{"formula": "Lu15ScO16Se8", "sg": "Cm", "case": "(120) surface", "xc": "r2SCAN", "surface energy [J/m²]": 0.75}
{"formula": "Pt2Si", "sg": "I4/mmm", "case": "(001) surface", "xc": "r2SCAN+rVV10", "surface energy [J/m²]": 1.85}
{"formula": "Mo₂NiP(0 0 1) surface", "sg": "No. 11", "case": "non-spin-polarized", "xc": "r2SCAN", "surface energy [J/m²]": 2.15}
{"formula": "AuScO₂(011̄2) surface", "sg": "No. 166", "xc": "r2SCAN", "surface energy [J/m²]": 0.82}
{"formula": "LuBi₁₇In₆O₃₆(1 1 0) surface", "sg": "No. 1", "xc": "r2SCAN", "surface energy [J/m²]": 0.40}
{"formula": "NaSrTa₂O₆(3 1 0) surface", "sg": "No. 65", "xc": "r2SCAN", "surface energy [J/m²]": 1.19}
{"formula": "Sc3IrO", "sg": "Cmcm", "case": "(132) surface", "xc": "r2SCAN+rVV10", "surface energy [J/m²]": 1.63}
{"formula": "Pd₅Se₈(2 1 1) surface", "sg": "No. 216", "xc": "r2SCAN", "surface energy [J/m²]": 0.47}
{"formula": "CaAg₁₆Cd₇Si₈S₃₂(1 1 0) surface", "sg": "No. 8", "xc": "r2SCAN", "surface energy [J/m²]": 0.28}
{"formula": "Ho₂Al₃(3 1 1) surface", "sg": "No. 43", "xc": "r2SCAN", "surface energy [J/m²]": 1.38}
{"formula": "Fe₆Co(101̄4) surface", "sg": "No. 166", "xc": "r2SCAN", "surface energy [J/m²]": 2.72}
{"formula": "Ba₆Pd₂Ag(101̄1) surface", "sg": "No. 162", "xc": "r2SCAN", "surface energy [J/m²]": 0.41}
{"formula": "ZrTi₂(101̄1) surface", "sg": "No. 191", "xc": "r2SCAN+rVV10", "surface energy [J/m²]": 2.19}
{"formula": "Co₄Pd₅(2 1 1) surface", "sg": "No. 139", "xc": "r2SCAN", "surface energy [J/m²]": 1.86}
{"formula": "PtBiSb(1 1 0) surface", "sg": "No. 198", "xc": "RPBE", "remark": "perhaps lowered by a distortion", "surface energy [J/m²]": 0.55}
{"formula": "LiAlTiO₄(2 1 0) surface", "sg": "No. 95", "xc": "r2SCAN", "surface energy [J/m²]": 1.46}